crystal; functional; remark; energy at the step's foot relative to the terrace [eV]
adsorbed Zn monomer at a type-B step (triangular microfacet) on Au(111); GGA-PBEsol; -; -0.547
Pt/Ag(100), single adatom at a close-packed step; GGA-PBEsol; the adatom is metastable, as it's lower once it enters or rearranges the surface; -0.426
adsorbed Mo monomer at a type-B step (triangular microfacet) on Mg(0001); RPBE; "the adatom is metastable, as it's lower once it enters or rearranges the surface; functionals disagree on its spin"; -0.824
lone Pd adatom at a square-microfaceted A step on Al(111); r²SCAN+rVV10; the adatom is metastable, as it's lower once it enters or rearranges the surface; -1.026
adsorbed Au monomer at a type-B step (triangular microfacet) on Pd(111); GGA-PBEsol; the program warned about an electronic state; -0.732
Al/Ni(100), single adatom at a close-packed step; r²SCAN+rVV10; -; -0.448
adsorbed Pd monomer at a type-B step (triangular microfacet) on Ir(111); RPBE; -; -0.522
Sn/Mo(110), single adatom at a close-packed step; GGA-PBEsol; -; -0.748